- PdCoSn₂ (space group Pnnm): DFT (PBEsol) density of electronic states g(E) within roughly 0.2 eV on either side of the Fermi level 0.551 states/eV per atom
- Nb₃Se₄, sheet: DFT (PBEsol) density of electronic states g(E) within roughly 0.2 eV on either side of the Fermi level 0.665 states/eV per atom
- Al₄InN₅ (space group R-3m): DFT (r2SCAN) electron effective mass 0.53 m_e
- GeSi₅N₈ (space group Pm), +1.6% (010) biaxial strain: DFT-LDA maximum first-shell bond length around germanium 1.843 Å, εzz (z normal to the (010) plane) -0.636 %
- HfTaNbC₃ (space group P3m1): vdW-DF density of electronic states g(E) within roughly 0.2 eV on either side of the Fermi level 0.277 states/eV per atom
- Ag3Cu3Sn2 (space group Pmm2), +0.75% biaxial strain in the (100) plane: DFT-LDA lattice constant a 4.428 Å, cell length b 5.757 Å, cell parameter along the c axis 4.926 Å, ρ 9.940 g/cc, mean nearest-neighbor separation 2.703 Å, minimum distance from Cu to its nearest neighbors 2.655 Å
- In₂PAs (space group Pmn2₁): hybrid DFT (HSE06) calculated minimum vertical band gap 0.641 eV
- SiC (space group Pmm2), +3% (100) biaxial strain: GFN1-xTB (tight binding) (remark: doubtful: it relaxed to a cell whose proportions differ from the given one's by over 8%) density of electronic states g(E) within roughly 0.4 eV on either side of the Fermi level 0.292 states/eV per atom, total energy per atom referenced to zero strain 19.26 meV per atom, mean in-plane normal stress in the tension-positive convention 7.760 GPa
- Cs₂ZnBr₄ (space group Pnma): DFT (PBE) electron effective mass 0.39 m_e
- Sr₂Br₃I (space group P-6m2), ε_biax = +2.25% in the (10-10) plane, all other strains zero: DFT-LDA calculated E_gap 2.7 eV
- TaCr₃VN₅ (space group Cm), +1.2% uniaxial deformation along [010]: DFT (PBEsol) volume 9 Å^3/atom
- Sr₂HfTiO₆ (space group P4/mmm), pressure: 6 GPa: optB88-vdW (remark: doubtful) hole conductivity effective mass (directional harmonic mean) 1.195 m_e
- ZrSn3S4Se4, sheet: DFT (PBE) (remark: doubtful: the gap is so narrow that the bands may be inverted) hole conductivity effective mass (directional harmonic mean) 0.330 m_e
- ZrTi₃N₄ (space group Pm-3m), -1% uniaxial deformation along [001]: GFN1-xTB (tight binding) total energy per atom referenced to zero strain 0.853 meV per atom, axial stress under uniaxial loading (tensile positive) -3.517 GPa
- Ga7As2Sb5 (space group R3m): PET-MAD-S 1.6 (machine-learned potential) shear modulus (VRH average) 32.69 GPa, Hill Young's modulus EH 81.34 GPa, elastic modulus C11 100.4 GPa, elastic modulus C12 31.65 GPa, elastic modulus C13 25.21 GPa, elastic modulus C33 112.4 GPa
- Ti2Mo2CN (space group Imm2), +0.8% biaxial strain in the (100) plane: DFT (PBEsol) lattice constant a 4.161 Å, cell length b 4.235 Å, cell parameter along the c axis 8.434 Å, ρ 7.010 g/cc, mean nearest-neighbor separation 2.037 Å, minimum distance from N to its nearest neighbors 1.995 Å